DFT results

Calculations on MgZrN2 (P4/mmm) with r2SCAN meta-GGA yield a V/N of 11.3 A^3/atom.
With HSE06 hybrid DFT, we obtain for PHI2 (P-1) a computed Eg of 2.58 eV.
With DFT (PBE), we obtain for ReB (P-6m2) a V/N of 10.7 A^3/atom.
Calculations on Nb2Tc (I4/mmm) with the RPA on formation and cohesion (on PBEsol's orbitals) yield a formation energy from exact exchange plus RPA correlation (EXX+RPA) of -0.29 eV/atom.
Calculations on BaAlSi5O2N7 (P1) with G₀W₀@r2SCAN, before the exciton yield a computed Eg (G0W0, no excitonic correction) of 6.06 eV.
With r2SCAN+U, we obtain for FeVF4 (P21/c) a V/N of 12.4 A^3/atom.
Calculations on clinohedrite (CaZnSiO4·H2O) with r2SCAN meta-GGA yield a net magnetization of 0.00 μ_B/atom.
With r2SCAN meta-GGA, we obtain for MnVTe2 (P-3m1) a largest local moment of 4.40 Bohr magnetons, a μ_0M_s of 0.00 T and a ferromagnetic stabilization energy relative to the lowest competing magnetic order of -99 meV per magnetic atom. Experimentally, Mn0.5V0.5Te (alloy, NiAs type, P63/mmc) has an ordered moment of 4.8 μB (for Mn, saturation moment per Mn ion, neutron diffraction).
Calculations on Ba2FeO3 (P21/c) with HSE06 hybrid DFT yield a V/N of 19.5 A^3/atom.
Calculations on CoO2 (I-42d) with r2SCAN meta-GGA yield a formation energy per atom of -0.86 eV/atom.
Calculations on Rb2SeF6 (Fm-3m) with r2SCAN meta-GGA yield a formation energy per atom of -2.38 eV/atom.
Calculations on ZrTiF6 (Fm-3m) with HSE06 hybrid DFT yield a net magnetization of 0.00 μ_B/atom.
With DFT (PBE), we obtain for Li2VCl4 (Imma) a net magnetization of 0.00 μ_B/atom.
With DD-r2SCANH with spin-orbit coupling, we obtain for SnBr2 (Pnma) a smallest vertical gap relative to the band gap Eg, both from DD-r2SCANH of 0.00 eV.
With r2SCAN+U, we obtain for Li4Co5O10 (R-3m) a V/N of 8.3 A^3/atom.
With DFT (PBE), we obtain for RbZr2F9 (P-3m1) a formation energy per atom of -3.60 eV/atom.